tetragonal TaAu2Cu (space group P4/mmm) was studied in HSE06, where its formation energy equals -0.04 eV per atom. Within PET-OMat-S (machine-learned potential), Cd3STe2 (space group P3m1) is found to have a formation energy of -0.48 eV per atom. Within HSE06, tetragonal ScZrZnCd (space group I4/mmm) is found to have a formation energy of -0.24 eV per atom. Within rVV10, rhombohedral CaMgPCl (space group R-3m) is found to have a formation energy of -1.62 eV per atom. rhombohedral LiBrF6 (space group R-3m) was studied in rSCAN (remark: doubtful: it includes the strain energy of another functional's geometry), where its formation energy equals -1.40 eV per atom. monoclinic K3Lu3Se2S4 (space group C2/m) was studied in optB88-vdW (remark: doubtful: it includes the strain energy of another functional's geometry), where its formation energy equals -2.01 eV per atom. Within optB88-vdW, Hf4AuC2S (space group P-6m2) is found to have a formation energy of -1.15 eV per atom. monoclinic AsSeI (space group P21/m) was studied in r2SCAN+D3(BJ), where its formation energy equals -0.29 eV per atom. Within OFR2, tetragonal ZrAgAl (space group I4mm) is found to have a formation energy of -0.29 eV per atom. monoclinic Cd4Hg2S3Te3 (space group Cm) was studied in LDA (remark: doubtful: it includes the strain energy of another functional's geometry), where its formation energy equals -0.34 eV per atom. orthorhombic CaCl2 (calcium chloride) (space group Pbcn) was studied in r²SCAN, where its formation energy equals -2.72 eV per atom. Measurements on CaCl2 (Pnnm) find a formation enthalpy of -795.8 kJ/mol. Al3PAsSb (space group Cm) was studied in PBEsol, where its formation energy equals -0.34 eV per atom. Within r²SCAN, monoclinic ZnPb2Br5Cl (space group Cm) is found to have a formation energy of -1.17 eV per atom. CaScGa (space group P4/nmm) was studied in PET-MAD-S 1.6 (machine-learned potential), where its formation energy equals -0.52 eV per atom. Within SevenNet-0 (machine-learned potential), monoclinic PbSnSSe (space group C2/m) is found to have a formation energy of -0.48 eV per atom. orthorhombic PbSnS2 (space group Pmc21) was studied in rev-vdW-DF2, where its formation energy equals -0.65 eV per atom. monoclinic BiSb3S4Te2 (space group Cm) was studied in HSE06+D3(BJ), where its formation energy equals -0.31 eV per atom. Within HSE06, rhombohedral GdZnAsO (space group R-3m) (remark: doubtful: it includes the strain energy of another functional's geometry) is found to have a formation energy of -1.91 eV per atom. Within optB88-vdW, tetragonal Mg2Sc2Pd (space group I4/mmm) is found to have a formation energy of -0.39 eV per atom. Within PET-OMat-S (machine-learned potential), rhombohedral Be2Hg2Zn3Te7 (space group R3m) is found to have a formation energy of -0.30 eV per atom. Within HSE06, tetragonal LuNiSiN (space group P4/nmm) (remark: doubtful: it includes the strain energy of another functional's geometry) is found to have a formation energy of -1.13 eV per atom. Within r²SCAN, tetragonal Fr2NaH3 (space group I4/mmm) is found to have a formation energy of -0.13 eV per atom. Within MACE-MPA-0 (machine-learned potential), rhombohedral GaCuOS (space group R-3m) is found to have a formation energy of -0.76 eV per atom. Within SCAN, hexagonal Ca3AuAl3Si2 (space group P-62m) is found to have a formation energy of -0.66 eV per atom. tetragonal ordered Sr0.5Ca0.5RuSi0.25Ge0.75 (space group I4mm) was studied in PBEsol, where its formation energy equals -0.55 eV per atom. Li2LaS3 (space group P-3m1) was studied in r2SCAN+SOC, where its formation energy equals -1.55 eV per atom. Within PET-OMAD-S+D3(BJ) (machine-learned potential), BiSeBr (space group P63mc) is found to have a formation energy of -0.66 eV per atom. WNi3 (space group I4/mmm) was studied in r2SCAN+rVV10, where its formation energy equals -0.05 eV per atom. Within rev-vdW-DF2, rhombohedral InHBrI (space group R3m) is found to have a formation energy of -0.25 eV per atom. HgZn5S6 (space group P3m1) was studied in WC, where its formation energy equals -0.70 eV per atom. Within rVV10, trigonal NbSnSeTe3 (space group P3m1) is found to have a formation energy of -0.22 eV per atom. Within SCAN, tetragonal LaVO4 (space group I41/amd) (remark: doubtful: it includes the strain energy of another functional's geometry) is found to have a formation energy of -3.34 eV per atom.